Q: What does r2SCAN give for Zr2NbC2N [P-3m1, trigonal]?
A: The resistivity from phonons at 300 K (in the basal plane) is 20.59 μΩ cm, the resistivity from phonons at 300 K (along c) is 45.24 μΩ cm, the electron-phonon coupling constant λ is 0.531 and the electrons' mean free path at 300 K is 6.501 nm.

Task: estimate the r2SCAN result for HfZrCSb [P63mc, hexagonal].
Answer: resistivity from phonons at 300 K (in the basal plane) 22.37 μΩ cm, resistivity from phonons at 300 K (along c) 34.48 μΩ cm, electron-phonon coupling constant λ 0.562 and electrons' mean free path at 300 K 5.448 nm

Task: estimate the PBEsol result for PtPd [I41/amd, tetragonal].
Answer: resistivity from phonons at 300 K (in the basal plane) 11.35 μΩ cm, resistivity from phonons at 300 K (along c) 16.17 μΩ cm, electron-phonon coupling constant λ 0.435 and electrons' mean free path at 300 K 5.109 nm

Task: estimate the r2SCAN result for BaPtGe3 [I4mm, tetragonal].
Answer: resistivity from phonons at 300 K (in the basal plane) 18.59 μΩ cm, resistivity from phonons at 300 K (along c) 28.09 μΩ cm, electron-phonon coupling constant λ 0.406 and electrons' mean free path at 300 K 9.118 nm

Task: estimate the r2SCAN result for SrIrCuZn [R3m, rhombohedral].
Answer: resistivity from phonons at 300 K (in the basal plane) 13.34 μΩ cm, resistivity from phonons at 300 K (along c) 56.79 μΩ cm, electron-phonon coupling constant λ 0.266 and electrons' mean free path at 300 K 10.11 nm

Task: estimate the r2SCAN result for La2Pt2SbP [P3m1, trigonal].
Answer: resistivity from phonons at 300 K (in the basal plane) 49.44 μΩ cm, resistivity from phonons at 300 K (along c) 279.0 μΩ cm, electron-phonon coupling constant λ 0.319 and electrons' mean free path at 300 K 5.498 nm

Q: What does PBEsol give for Ta2Ru [I4/mmm, tetragonal]?
A: The resistivity from phonons at 300 K (in the basal plane) is 46.63 μΩ cm, the resistivity from phonons at 300 K (along c) is 66.08 μΩ cm, the electron-phonon coupling constant λ is 1.748 and the electrons' mean free path at 300 K is 2.733 nm.

Task: estimate the r2SCAN result for Mo5W3 [P4/mmm, tetragonal].
Answer: resistivity from phonons at 300 K (in the basal plane) 5.758 μΩ cm, resistivity from phonons at 300 K (along c) 6.557 μΩ cm, electron-phonon coupling constant λ 0.327 and electrons' mean free path at 300 K 14.65 nm